Simulation summary

With HSE06-D3(BJ)//r2SCAN+rVV10, we obtain for the reaction O-W(NtBu)2(NMe2)* + N2H4 → O-W(NtBu)2(NHNH2)* + HNMe2 (co-reactant's ligand exchange; following O-H* + W(NtBu)2(NMe2)2 → O-W(NtBu)2(NMe2)* + HNMe2; the grafted W is bonded to one O of the surface) on (101) surface of α-cristobalite SiO2 with 4.9 Q³ silanols per nm² (computational cell spanning 1.63 nm^2) (remark: r2SCAN+rVV10 missed its lab check on barriers; a higher saddle may lie on the way; a lower path may exist) an activation energy E_a measured from the adsorbed state of 1.30 eV, an E(TS) − E(separated reactants) of 0.50 eV and a reverse energy barrier from the product state before desorption of 0.96 eV.

Calculations on the reaction P(SiH3)3(g) → P(SiH3)2* + SiH3* (dissociative adsorption) at the two atoms of one dimer (bare Ge and bare Ge) on otherwise hydrogen-covered germanium (001)-(2×1) surface (2.56 nm² simulation cell) with RPBE//r2SCAN+rVV10 (remark: r2SCAN+rVV10 missed its lab check on barriers) yield an E_a from the adsorbed state of 0.43 eV, an apparent barrier referenced to separated reactants of 0.33 eV and a reverse reaction barrier of 1.04 eV.